First-principles data

## HfSiO4 (space group P2_1, #4), Fe atom occupying a Si lattice site (site 1 of 2), 1 out of 4
r²SCAN results
computed energy gap between occupied and unoccupied states: 1.510 eV